Calculated properties

Within r2SCAN, MnCu$_{2}$SiS$_{4}$ in I$\bar{4}$2m is found to have a Debye temperature (elastic) of 361.1 K.
Rb on the Na site (site 1 of 2) in Na$_{2}$KSbCl$_{6}$ in R3 (on 1 of 8 sublattice sites) was studied in PBEsol, where its calculated maximum gap around the Fermi energy equals 3.515 eV and its calculated energy gap between occupied and unoccupied states equals 3.515 eV.
Within PBEsol, Te substituting for As in InB3P2As2 in Amm2 (1 in 18) is found to have a DOS near E$_{F}$ (about ±0.4 eV) of 0.134 states/eV per atom.
The (001) surface of SrHN in Pnma (11.1 Å film) was studied in HSEsol, where its conduction band minimum below the vacuum level equals 0.95 eV.
Neutral Se on the Ag site in AgSbSe$_{3}$ in C2/m (30-atom host supercell, chemical potentials taken from the elemental phases) was studied in PBEsol, where its E$_{f}$ equals 0.56 eV.
Within HISS, a (0001)-oriented Zn$_{2}$IrGe surface in P6$_{3}$/mmc (slab thickness = 8.2 Å) is found to have a WF of 3.93 eV.
CuIr$_{4}$RuW$_{2}$ in P3m1 was studied in r2SCAN+SOC, where its DOS near E$_{F}$ (about ±0.2 eV) equals 0.702 states/eV per atom.
Sc on the Zr site in Bi$_{2}$FeZr$_{3}$Hf$_{3}$ in P31m (on 1 of 9 sublattice sites) was studied in r2SCAN-L, where its DOS near E$_{F}$ (about ±0.4 eV) equals 0.799 states/eV per atom.
The (10-10) surface of AuCoS2 in R-3m (5.7 Å film) was studied in HSE06 (remark: doubtful), where its WF equals 5.49 eV.
PbSrBaGe in C2 was studied in AM05, where its DOS near E$_{F}$ (about ±0.4 eV) equals 0.414 states/eV per atom.
The (010) surface of Cu2GeS3 in Cmc21 (9.6 Å film) was studied in HISS, where its ionization potential equals 6.09 eV.
A neutral vacant Pd site (next to 4 Nb and 8 Pd) in Pd$_{6}$NbCa in P4/mmm (32-atom host supercell, chemical potentials taken from the elemental phases) was studied in optB88-vdW (remark: doubtful: it includes the strain energy of another functional's geometry), where its E$_{f}$ equals 1.66 eV.
Pt$_{3}$VSSe$_{7}$ in Pm was studied in rVV10, where its DOS near E$_{F}$ (about ±0.4 eV) equals 0.376 states/eV per atom, its spin polarization around the Fermi energy equals 47.09 % and its highest spin moment of any atom equals 1.407 μB.
Zn substituting for Ag in Ag2HgSe2 in P-1 (1 in 14) was studied in rMS-RPBEl (remark: doubtful: it includes the strain energy of another functional's geometry), where its substitutional energy equals 0.52 eV.
Within vdW-DF-C09, Sc on the Ba site (12-fold site) in Nb$_{2}$Ba$_{2}$O$_{7}$ in P2$_{1}$ (on 1 of 8 sublattice sites) (remark: doubtful) is found to have a total magnetic moment per cell of 0.319 μB and a highest spin moment of any atom of 0.066 μB.
Within r2SCAN, a (001)-oriented slab of NiScMg (thickness t ≈ 8 Å (ordered-cell indices), Zn substitution at the outermost Mg sites) is found to have a WF of 3.58 eV.
A neutral Se vacancy (site 1 of 2) in K2Cu3Se4O12 in P-1 (42-atom cell) was studied in B3PW91 (remark: doubtful), where its calculated maximum gap around the Fermi energy equals 2.119 eV, its calculated energy gap between occupied and unoccupied states equals 2.119 eV, its total magnetic moment per cell equals 4 μB and its highest spin moment of any atom equals 0.738 μB.
Si substituting for B in Mg3BN3 in P4/mmm (1 in 8) was studied in HSE12s, where its calculated maximum gap around the Fermi energy equals 0.720 eV, its calculated energy gap between occupied and unoccupied states equals 0.000 eV, its total magnetic moment per cell equals 1 μB and its highest spin moment of any atom equals 0.112 μB.
A neutral vacant Se site (site 3 of 4) in TlSbSe$_{2}$ in P1 (32 atoms/cell) was studied in PBEsol (remark: doubtful: the result may have an error that comes from the set-up or the analysis), where its average outward displacement of the defect's nearest neighbors equals -0.457 Å.
Within vdW-DF-C09, a neutral vacant S site in Pt$_{2}$TiS$_{2}$Se$_{4}$ in P$\bar{3}$m1 (36-atom host supercell, chemical potentials taken from the elemental phases) (remark: doubtful: it includes the strain energy of another functional's geometry) is found to have an E$_{f}$ of 3.09 eV.
Within SevenNet-0+D3(BJ) (machine-learned potential), baria in P4/nmm is found to have an average volume per atom of 21.0 A^3/atom.
Within HSE06, neutral Se on the Au site in AuCs$_{5}$O$_{2}$Se in P4/mmm (36 atoms/cell) is found to have a total magnetic moment per cell of 1 μB and a highest spin moment of any atom of 0.239 μB.
La2Y2Ge2O in I4/mmm was studied in PBEsol, where its average volume per atom equals 23.6 A^3/atom.
Within r2SCAN, PtCoNi$_{6}$ in P$\bar{6}$m2 is found to have a ΔE$_{f}$ of 0.01 eV/atom.